First-principles data

compound	case	theory	remark	C_Q (e²qQ/h) of ¹¹⁵In [MHz]	quadrupole asymmetry parameter η
non-crystalline InGaZnO4 formed by cooling at 270 kelvin per picosecond	In atom (bonded to 5 O; 3.62 Å from the defect) at an O vacancy (charge +2; the missing O was bonded to 1 In, 1 Ga and 1 Zn; nearest metals Ga at 1.7 Å, Zn at 2.4 Å, In at 2.9 Å, Zn at 3.1 Å and In at 3.6 Å)	r2SCAN meta-GGA	such values missed their lab check, which had only other elements; a learned potential made the glass; the structure isn't a minimum in HSE06	345	0.41